Simulation summary

We ran r2SCAN+rVV10 and r2SCAN on hexagonal gallium monotelluride in P6_3/mmc and found that its vibrational frequency with the highest IR intensity is 181 cm⁻¹, its intensity of the strongest IR band is 185 km/mol, its total integrated IR intensity is 197 km/mol and its wavenumber of the highest-lying longitudinal polar phonon is 203 cm⁻¹. We ran r2SCAN on Ba3Sr2Si2N6 in C2/c and found that its vibrational frequency with the highest IR intensity is 776 cm⁻¹, its intensity of the strongest IR band is 2386 km/mol, its total integrated IR intensity is 13812 km/mol and its wavenumber of the highest-lying longitudinal polar phonon is 853 cm⁻¹. When Ba3Al3P5 in R-3c is calculated with r2SCAN+rVV10 and r2SCAN, the vibrational frequency with the highest IR intensity is 365 cm⁻¹, the intensity of the strongest IR band is 792 km/mol, the total integrated IR intensity is 6219 km/mol and the wavenumber of the highest-lying longitudinal polar phonon is 464 cm⁻¹. We ran r2SCAN+rVV10 and r2SCAN on C6H12N6O10Zn in P-1 and found that its vibrational frequency with the highest IR intensity is 3386 cm⁻¹, its intensity of the strongest IR band is 3236 km/mol, its total integrated IR intensity is 16204 km/mol and its wavenumber of the highest-lying longitudinal polar phonon is 3649 cm⁻¹. When dimercury(I) monofluorophosphate (Hg2PO3F) in Ibam is calculated with r2SCAN, the vibrational frequency with the highest IR intensity is 1030 cm⁻¹, the intensity of the strongest IR band is 1270 km/mol, the total integrated IR intensity is 4592 km/mol and the wavenumber of the highest-lying longitudinal polar phonon is 1171 cm⁻¹. When YBi2O4Br in P4/mmm is calculated with r2SCAN, the vibrational frequency with the highest IR intensity is 277 cm⁻¹, the intensity of the strongest IR band is 4524 km/mol, the total integrated IR intensity is 7185 km/mol and the wavenumber of the highest-lying longitudinal polar phonon is 542 cm⁻¹. We ran r2SCAN on Ag3TiF7 in R3m and found that its vibrational frequency with the highest IR intensity is 485 cm⁻¹, its intensity of the strongest IR band is 1501 km/mol, its total integrated IR intensity is 3463 km/mol and its wavenumber of the highest-lying longitudinal polar phonon is 580 cm⁻¹. When Zn2P2S7 in C2 is calculated with r2SCAN, the vibrational frequency with the highest IR intensity is 593 cm⁻¹, the intensity of the strongest IR band is 1036 km/mol, the total integrated IR intensity is 3920 km/mol and the wavenumber of the highest-lying longitudinal polar phonon is 629 cm⁻¹. We ran r2SCAN+rVV10 and r2SCAN on SrSb2O4 in C2/m and found that its vibrational frequency with the highest IR intensity is 200 cm⁻¹, its intensity of the strongest IR band is 2842 km/mol, its total integrated IR intensity is 5247 km/mol and its wavenumber of the highest-lying longitudinal polar phonon is 752 cm⁻¹. We ran r2SCAN on ZrTi2O6 in Cm and found that its vibrational frequency with the highest IR intensity is 456 cm⁻¹, its intensity of the strongest IR band is 2390 km/mol, its total integrated IR intensity is 15753 km/mol and its wavenumber of the highest-lying longitudinal polar phonon is 878 cm⁻¹. We ran r2SCAN+rVV10 and r2SCAN on Cd4TeSe3 in P-43m and found that its vibrational frequency with the highest IR intensity is 166 cm⁻¹, its intensity of the strongest IR band is 649 km/mol, its total integrated IR intensity is 1220 km/mol and its wavenumber of the highest-lying longitudinal polar phonon is 198 cm⁻¹. We ran r2SCAN on CaLaMgTaO6 in Pc and found that its vibrational frequency with the highest IR intensity is 353 cm⁻¹, its intensity of the strongest IR band is 681 km/mol, its total integrated IR intensity is 9642 km/mol and its wavenumber of the highest-lying longitudinal polar phonon is 777 cm⁻¹. We ran r2SCAN on Sr5Mo2N7 in P-1 and found that its vibrational frequency with the highest IR intensity is 694 cm⁻¹, its intensity of the strongest IR band is 2676 km/mol, its total integrated IR intensity is 12795 km/mol and its wavenumber of the highest-lying longitudinal polar phonon is 870 cm⁻¹. When BiCdSe2I in C2/m is calculated with r2SCAN+rVV10 and r2SCAN, the vibrational frequency with the highest IR intensity is 81 cm⁻¹, the intensity of the strongest IR band is 574 km/mol, the total integrated IR intensity is 1281 km/mol and the wavenumber of the highest-lying longitudinal polar phonon is 198 cm⁻¹. We ran r2SCAN+rVV10 and r2SCAN on BiAl2Se4 in P4/nnc and found that its vibrational frequency with the highest IR intensity is 354 cm⁻¹, its intensity of the strongest IR band is 1023 km/mol, its total integrated IR intensity is 2603 km/mol and its wavenumber of the highest-lying longitudinal polar phonon is 449 cm⁻¹. We ran r2SCAN on CaCd2As2 in P-3m1 and found that its vibrational frequency with the highest IR intensity is 166 cm⁻¹, its intensity of the strongest IR band is 1116 km/mol, its total integrated IR intensity is 1720 km/mol and its wavenumber of the highest-lying longitudinal polar phonon is 217 cm⁻¹. When BiMg2VO6 in Cmcm is calculated with r2SCAN, the vibrational frequency with the highest IR intensity is 755 cm⁻¹, the intensity of the strongest IR band is 1272 km/mol, the total integrated IR intensity is 7186 km/mol and the wavenumber of the highest-lying longitudinal polar phonon is 983 cm⁻¹. We ran r2SCAN+rVV10 and r2SCAN on Ba3Se2S in C2/c and found that its vibrational frequency with the highest IR intensity is 120 cm⁻¹, its intensity of the strongest IR band is 262 km/mol, its total integrated IR intensity is 1507 km/mol and its wavenumber of the highest-lying longitudinal polar phonon is 221 cm⁻¹. We ran r2SCAN and HSE06 on brannerite-type CuV2O6 in C2/m and found that its vibrational frequency with the highest IR intensity is 523 cm⁻¹, its intensity of the strongest IR band is 4381 km/mol, its total integrated IR intensity is 11541 km/mol and its wavenumber of the highest-lying longitudinal polar phonon is 988 cm⁻¹. When ZnSnTeO6 in P321 is calculated with r2SCAN, the vibrational frequency with the highest IR intensity is 472 cm⁻¹, the intensity of the strongest IR band is 919 km/mol, the total integrated IR intensity is 6002 km/mol and the wavenumber of the highest-lying longitudinal polar phonon is 778 cm⁻¹. When BaCrTeO6 in C2 is calculated with r2SCAN and HSE06, the vibrational frequency with the highest IR intensity is 455 cm⁻¹, the intensity of the strongest IR band is 1018 km/mol, the total integrated IR intensity is 6589 km/mol and the wavenumber of the highest-lying longitudinal polar phonon is 741 cm⁻¹. We ran r2SCAN and HSE06 on Sr5Ru4O15 in P-3c1 and found that its vibrational frequency with the highest IR intensity is 556 cm⁻¹, its intensity of the strongest IR band is 9598 km/mol, its total integrated IR intensity is 33097 km/mol and its wavenumber of the highest-lying longitudinal polar phonon is 779 cm⁻¹. When alpha-Ca3Al2N4 is calculated with r2SCAN, the vibrational frequency with the highest IR intensity is 603 cm⁻¹, the intensity of the strongest IR band is 1173 km/mol, the total integrated IR intensity is 9372 km/mol and the wavenumber of the highest-lying longitudinal polar phonon is 911 cm⁻¹. We ran r2SCAN and HSE06 on Ag2MgZr2F14 in C2/m and found that its vibrational frequency with the highest IR intensity is 463 cm⁻¹, its intensity of the strongest IR band is 1117 km/mol, its total integrated IR intensity is 8044 km/mol and its wavenumber of the highest-lying longitudinal polar phonon is 677 cm⁻¹.